{"compound": "orthorhombic Zr2HfN", "space_group": "#71", "system": "(001) in-plane biaxial strain of +0.75%", "method": "DFT (r2SCAN)", "DOS near E_F (about ±0.2 eV) [states/eV per atom]": 0.469, "avg. Fermi velocity v_F [10⁵ m/s]": 4.086, "elastic strain energy [meV atom⁻¹]": 2.057, "⟨σ_∥⟩ (tension positive) [GPa]": 2.530}
{"compound": "monoclinic Al4Pd2CaSrSi2", "space_group": "#5", "system": "(100) in-plane biaxial strain of -1.2%", "method": "DFT (r2SCAN)", "DOS near E_F (about ±0.2 eV) [states/eV per atom]": 0.263, "⟨σ_∥⟩ (tension positive) [GPa]": -1.964}
{"compound": "hexagonal niobium carbide (NbC)", "space_group": "#187", "method": "DFT (r2SCAN)", "DOS near E_F (about ±0.2 eV) [states/eV per atom]": 0.791, "avg. Fermi velocity v_F [10⁵ m/s]": 3.701, "modulus of rigidity (Hill average) [GPa]": 96.59, "modulus of elasticity (Hill average) [GPa]": 259.8, "elastic stiffness c11 [GPa]": 474.4, "elastic stiffness c12 [GPa]": 165.9, "experimental value": "NbC (B1, Fm-3m): shear modulus 188 GPa (300 K); NbC (Fm-3m): Young's modulus 580 GPa"}
{"compound": "V2Rh3Pt", "space_group": "Cmmm", "system": "+1.5% shear strain between [010] and [001]", "method": "DFT-PBEsol", "DOS near E_F (about ±0.2 eV) [states/eV per atom]": 0.973, "elastic strain energy [meV atom⁻¹]": 1.396, "shear stress τ [GPa]": 2.219}
{"compound": "monoclinic GaCo4Fe", "space_group": "#12", "method": "DFT (r2SCAN)", "DOS near E_F (about ±0.2 eV) [states/eV per atom]": 0.673, "degree of spin polarisation around E_F [%]": -56.95, "maximum site-projected spin moment [μB]": 2.899}
{"compound": "tetragonal CuTi2Hf", "space_group": "#123", "method": "MS-PBEl", "DOS near E_F (about ±0.2 eV) [states/eV per atom]": 0.945, "avg. Fermi velocity v_F [10⁵ m/s]": 2.164}
{"compound": "hexagonal ZnLaGe", "space_group": "#194", "method": "DFT (r2SCAN)", "DOS near E_F (about ±0.2 eV) [states/eV per atom]": 0.620, "modulus of rigidity (Hill average) [GPa]": 58.34, "modulus of elasticity (Hill average) [GPa]": 139.9, "elastic stiffness c11 [GPa]": 172.0, "elastic stiffness c12 [GPa]": 42.78, "elastic stiffness c13 [GPa]": 38.47}
{"compound": "Cr5Ga2C3", "space_group": "R-3m", "system": "at 4 GPa", "method": "DFT (r2SCAN)", "DOS near E_F (about ±0.2 eV) [states/eV per atom]": 0.909}
{"compound": "orthorhombic Al2In2PAs3", "space_group": "#65", "system": "at a pressure of 4 GPa", "method": "mBEEF", "DOS near E_F (about ±0.2 eV) [states/eV per atom]": 0.416}
{"compound": "monoclinic Ti5Ge2Si3", "space_group": "#10", "method": "DFT (r2SCAN)", "DOS near E_F (about ±0.2 eV) [states/eV per atom]": 0.490}
{"compound": "tetragonal PbGe3", "space_group": "#115", "system": "(110) in-plane biaxial strain of -0.5%", "method": "MGGAC", "DOS near E_F (about ±0.2 eV) [states/eV per atom]": 0.017}
{"compound": "A15 triniobium aluminide", "method": "rVV10", "DOS near E_F (about ±0.2 eV) [states/eV per atom]": 1.584}
{"compound": "hexagonal Rh3Fe", "space_group": "#194", "system": "with the lattice vectors of NbRh3", "method": "TM", "DOS near E_F (about ±0.2 eV) [states/eV per atom]": 1.349, "degree of spin polarisation around E_F [%]": 11.56, "maximum site-projected spin moment [μB]": 3.186}
{"compound": "cubic SnV", "space_group": "#198", "method": "BEEF-vdW", "DOS near E_F (about ±0.2 eV) [states/eV per atom]": 0.774}
{"compound": "layered perovskite distrontium ruthenate", "system": "at a pressure of 15 GPa", "method": "DFT-PBEsol", "DOS near E_F (about ±0.2 eV) [states/eV per atom]": 0.417}
{"compound": "cubic OsMoTa2", "space_group": "#225", "system": "+4.5% biaxial strain parallel to (111), zero out-of-plane strain", "method": "DFT (LDA)", "DOS near E_F (about ±0.2 eV) [states/eV per atom]": 0.280, "avg. Fermi velocity v_F [10⁵ m/s]": 4.484}
{"compound": "tetragonal Cr3Nb5", "space_group": "#123", "method": "DFT (r2SCAN)", "DOS near E_F (about ±0.2 eV) [states/eV per atom]": 0.998}
{"compound": "tetragonal Cu2NiFe", "space_group": "#119", "method": "DFT-PBEsol", "DOS near E_F (about ±0.2 eV) [states/eV per atom]": 0.845, "avg. Fermi velocity v_F [10⁵ m/s]": 2.733, "degree of spin polarisation around E_F [%]": -63.24, "maximum site-projected spin moment [μB]": 2.716, "E_MAE (easy axis > 0) [meV atom⁻¹]": -0.050, "MAE density (easy axis if positive) [MJ/m³]": -0.724}
{"compound": "LaIr2In2", "space_group": "I4/mmm", "method": "hybrid DFT (HSE06)", "DOS near E_F (about ±0.2 eV) [states/eV per atom]": 0.429}
{"compound": "trigonal In2Au2Fe", "space_group": "#164", "method": "DFT-PBEsol", "DOS near E_F (about ±0.2 eV) [states/eV per atom]": 0.740, "degree of spin polarisation around E_F [%]": -66.82, "maximum site-projected spin moment [μB]": 2.956}
{"compound": "orthorhombic BiCoLa2Ca", "space_group": "#74", "system": "(001) in-plane biaxial strain of +1%", "method": "DFT (r2SCAN)", "DOS near E_F (about ±0.2 eV) [states/eV per atom]": 0.632, "elastic strain energy [meV atom⁻¹]": 1.827, "⟨σ_∥⟩ (tension positive) [GPa]": 0.972}
{"compound": "La2Ir3RhGe4", "space_group": "P-4m2", "system": "at 20 GPa", "method": "r²SCAN+rVV10", "remark": "doubtful: the k-mesh, or the interpolation on it, may be too coarse", "DOS near E_F (about ±0.2 eV) [states/eV per atom]": 0.496}
{"compound": "tetragonal Ga2CuIr2CrV2", "space_group": "#115", "method": "DFT (r2SCAN)", "DOS near E_F (about ±0.2 eV) [states/eV per atom]": 0.418}
{"compound": "hexagonal Ir2B3", "space_group": "#194", "method": "HSE03", "DOS near E_F (about ±0.2 eV) [states/eV per atom]": 0.193, "modulus of rigidity (Hill average) [GPa]": 120.6, "modulus of elasticity (Hill average) [GPa]": 320.7, "elastic stiffness c11 [GPa]": 393.2, "elastic stiffness c12 [GPa]": 244.2, "elastic stiffness c13 [GPa]": 200.0}